Calculated properties

[G0W0@ωB97X-D3(BJ)//ωB97X-D3(BJ)] gaseous Fe(O2CH)2, name: bis(formato)iron (remark: not checked against measurements): IE of occupied level 19, numbered from the top with degenerate levels merged = 20.8 eV, IE of occupied level 20, numbered from the top with degenerate levels merged = 30.9 eV, IE of occupied level 21, numbered from the top with degenerate levels merged = 34.0 eV
[G0W0@ωB97X-D3(BJ)//ωB97X-D3(BJ)] gaseous Y(EtCp), name: (ethylcyclopentadienyl)yttrium (remark: not checked against measurements; a ground state's spin is unsure): IE of occupied level 19, numbered from the top with degenerate levels merged = 33.0 eV
[G0W0@ωB97X-D3(BJ)//ωB97X-D3(BJ)] gaseous VEt3(OH), name: triethyl(hydroxo)vanadium (remark: not checked against measurements): IE of occupied level 19, numbered from the top with degenerate levels merged = 29.9 eV
[G0W0@ωB97X-D3(BJ)//ωB97X-D3(BJ)] gaseous TiCl3(NHtBu), name: (tert-butylamido)trichlorotitanium (remark: not checked against measurements): IE of occupied level 19, numbered from the top with degenerate levels merged = 24.3 eV, IE of occupied level 20, numbered from the top with degenerate levels merged = 24.6 eV, IE of occupied level 21, numbered from the top with degenerate levels merged = 27.9 eV
[G0W0@ωB97X-D3(BJ)//ωB97X-D3(BJ)] gaseous WO2(OEt)2, name: diethoxodioxotungsten (remark: not checked against measurements): IE of occupied level 19, numbered from the top with degenerate levels merged = 31.2 eV
[G0W0@ωB97X-D3(BJ)//ωB97X-D3(BJ)] gaseous IrCp(CO)(NMe3), name: carbonyl(cyclopentadienyl)(trimethylamine)iridium (remark: not checked against measurements): IE of occupied level 19, numbered from the top with degenerate levels merged = 17.4 eV, IE of occupied level 20, numbered from the top with degenerate levels merged = 17.7 eV, IE of occupied level 21, numbered from the top with degenerate levels merged = 17.8 eV, IE of occupied level 22, numbered from the top with degenerate levels merged = 20.6 eV, IE of occupied level 23, numbered from the top with degenerate levels merged = 22.4 eV, IE of occupied level 24, numbered from the top with degenerate levels merged = 23.5 eV
[G0W0@ωB97X-D3(BJ)//ωB97X-D3(BJ)] gaseous IrO2(OH)2, name: dihydroxodioxoiridium (remark: not checked against measurements): IE of occupied level 19, numbered from the top with degenerate levels merged = 31.3 eV, IE of occupied level 20, numbered from the top with degenerate levels merged = 32.0 eV
[G0W0@ωB97X-D3(BJ)//ωB97X-D3(BJ)] gaseous Hf(NMe2)2(OMe), name: bis(dimethylamido)(methoxo)hafnium (remark: not checked against measurements): IE of occupied level 19, numbered from the top with degenerate levels merged = 26.9 eV, IE of occupied level 20, numbered from the top with degenerate levels merged = 29.9 eV, IE of occupied level 21, numbered from the top with degenerate levels merged = 39.1 eV